Computed values

La₂InGa₃Al₄ [Amm2]; DFT (PBEsol); lowest zone-centre optic mode frequency (negative when imaginary) 71.19 1/cm
Y₂Rh₃Cu [R3̄m]; DFT (PBEsol); electrical resistivity at 300 K 27.5 μΩ·cm
ZrTi₂AgN [P4/mmm]; DFT-LDA; average volume per atom 14.6 Å³/atom
MgCd4SeTe4 [Imm2]; r2SCAN meta-GGA; average volume per atom 33.4 Å³/atom
Ta₂GaC [R3m]; rev-vdW-DF2; average volume per atom 14.2 Å³/atom
Sc5AlN6 [Pmmm]; TASK; direction-averaged hole mass mh (harmonic mean) 0.368 m_0
MnPt2Ga [Fm-3m]; r2SCAN meta-GGA; average volume per atom 14.8 Å³/atom
ScZrSnN [P6₃mc]; DFT (PBEsol); lowest zone-centre optic mode frequency (negative when imaginary) 64.35 1/cm; ρph(300 K) in the ab plane 16.61 μΩ·cm; 300 K lattice-scattering resistivity along c 36.93 μΩ·cm; EPC constant λ 0.364; electron MFP at 300 K 8.118 nm